DFT results

compound, space group, case, theory, remark, energy of substitution [eV]
TaPd, P4/nmm, "Na_Ta, sublattice concentration 1/16", HSE, -, 2.47
niobium tetratelluride, C2/c, "Hf_Nb, sublattice concentration 1/6", mBEEF, doubtful: it includes the strain energy of another functional's geometry, -1.19
Zn8SSe7, P3m1, "P substituting for Se (site 3 of 7), 1 in 21", PET-OMAD-S (machine-learned potential), -, 1.55
CrZnSF₅, P1, "Hg_Zn (4-fold site), sublattice concentration 1/4", r²SCAN+rVV10, -, 2.41
Y5Co2Si, Fmmm, "Ca substituting for Y (5-fold site), 1 in 20", r²SCAN, doubtful: it includes the strain energy of another functional's geometry, 0.53
Ni3Ti-type TiPd₃, -, "In_Pd (site 2 of 2), sublattice concentration 1/36", SevenNet-0 (machine-learned potential), -, 0.46
MgCd4S2Se3, Cm, "Li substituting for Cd (site 2 of 4), 1 in 12", GGA-PBEsol, -, 0.05
Mo₆PtNi, P4/mmm, "Re_Mo (next to 8 Mo and 4 Ni), sublattice concentration 1/24", MACE-MPA-0 (machine-learned potential), -, -0.36